Calculated properties

We ran PBEsol ΔSCF on r²SCAN+rVV10 geometries on a surface N atom (bonded to Si, and to W of the adsorbate; accepting an H bond from N; level with the adsorbate-free surface's top heavy atom) beside the adsorbed product of the step N-H* + WCl5 → N-WCl4* + HCl on (0001) face of beta-Si3N4 bearing 6.0 NH2 and 6.0 NH species per square nanometre (coverage 0.67 per nm²) (remark: its lab check passed, but had no case like this; the product may have lower forms) and found that its core-level N 1s binding energy (from the vacuum level of the adsorbate-free surface, calibrated to one measured line) is 401.10 eV and its core-level N 1s binding-energy shift (relative to the substrate's own line) is 0.55 eV.